Calculated properties

According to r²SCAN, cubic LaNiBi (F-43m) has an atomic volume of 25 A^3/atom.
According to r²SCAN, SrBe9O10 (P3) has an atomic volume of 9 A^3/atom.
According to GGA-PBE, monoclinic Cs6Au3Bi (C2/m) has an atomic volume of 69 A^3/atom.
According to r²SCAN+rVV10, tetragonal Na2B3O (I4/mmm) has an atomic volume of 10 A^3/atom.
At the r²SCAN level, monoclinic KPt2ScO6 (C2/m) shows an atomic volume of 16 A^3/atom.
At the r²SCAN level, cubic Li2NdSn (Fm-3m) shows an atomic volume of 21 A^3/atom.
According to r²SCAN+U, tetragonal KNa2CrF6 (P4mm) has an atomic volume of 14 A^3/atom.
According to r²SCAN, hexagonal CeVB4 (P6/mmm) has an atomic volume of 10 A^3/atom.
According to r²SCAN, ZnGaON (P3m1) has an atomic volume of 12 A^3/atom.
According to r²SCAN+rVV10, tetragonal Li2BaSiS4 (I-42m) has an atomic volume of 22 A^3/atom.
According to r²SCAN+rVV10, tetragonal potassium germanium tribromide (I4/mcm) has an atomic volume of 31 A^3/atom.
According to r²SCAN, tetragonal Li2CoGa4 (P4/mmm) has an atomic volume of 15 A^3/atom.